Computed values

At the r²SCAN level, CsK4Cl5 (Immm) (in the unit cell of CsRb4Cl5) shows a mean distance to the nearest neighbour of 3.261 Å and a mean distance from the K site to its 6 nearest neighbours of 3.319 Å.
According to r²SCAN, Li3Cu (Pmm2) (remark: doubtful: two programs disagree under PBEsol) has a mean distance to the nearest neighbour of 2.647 Å and a mean distance from the Li site to its 12 nearest neighbours of 2.778 Å.
According to r²SCAN, CoSn (P21/m) (in the unit cell of AuSn) has a mean distance to the nearest neighbour of 2.558 Å and a mean distance from the Co site to its 8 nearest neighbours of 2.782 Å.
At the HSE level, SrPtO3 (Imma) ((100) in-plane biaxial strain of +2%, no out-of-plane cell relaxation) shows a mean distance to the nearest neighbour of 2.129 Å, a shortest distance from Pt to its first shell of neighbours of 2.046 Å and a longest distance from Pt to its first shell of neighbours of 2.068 Å.
According to r²SCAN+rVV10, GeSb2S2Te2 (R3m) (sheared by +2.4% between the [11-20] and [0001] axes) has a mean distance to the nearest neighbour of 2.801 Å, a shortest distance from S to its first shell of neighbours of 2.680 Å and a longest distance from S to its first shell of neighbours of 2.912 Å.
At the GGA-PBEsol level, CaFeCoP2 (I-4m2) (in the unit cell of BaFeCoP2) shows a mean distance to the nearest neighbour of 2.413 Å and a mean distance from the Ca site to its 20 nearest neighbours of 3.485 Å.
At the HSE level, wurtzite boron phosphide ((11-20) in-plane biaxial strain of +2.25%, no out-of-plane cell relaxation) shows a mean distance to the nearest neighbour of 1.973 Å, a shortest distance from P to its first shell of neighbours of 1.973 Å and a longest distance from P to its first shell of neighbours of 2.017 Å.
At the r²SCAN level, CuAgIn2Se2Te2 (P1) (sheared by +1.5% between the [010] and [100] axes) shows a mean distance to the nearest neighbour of 2.549 Å, a shortest distance from In to its first shell of neighbours of 2.631 Å and a longest distance from In to its first shell of neighbours of 2.825 Å.
According to r²SCAN, rutile germanium dioxide (P42/mnm) (sheared by +1.5% between the [001] and [110] axes) has a mean distance to the nearest neighbour of 1.872 Å, a shortest distance from Ge to its first shell of neighbours of 1.866 Å and a longest distance from Ge to its first shell of neighbours of 1.909 Å.
According to r²SCAN, Y4InAl (P-6m2) (on the lattice of Sc4InAl) has a mean distance to the nearest neighbour of 2.928 Å and a mean distance from the Y site to its first shell of neighbours of 3.191 Å.
At the r²SCAN level, Mg5Y (Cmmm) (sheared by +3.6% between the [001] and [100] axes) shows a mean distance to the nearest neighbour of 3.138 Å, a shortest distance from Mg to its first shell of neighbours of 3.015 Å and a longest distance from Mg to its first shell of neighbours of 3.380 Å.
At the r²SCAN level, VInAsF6 (P3) (remark: doubtful: two programs disagree under PBEsol) shows a mean distance to the nearest neighbour of 1.960 Å, a lattice constant c of 6.452 Å and a mean distance from the As site to its 3 nearest neighbours of 1.814 Å.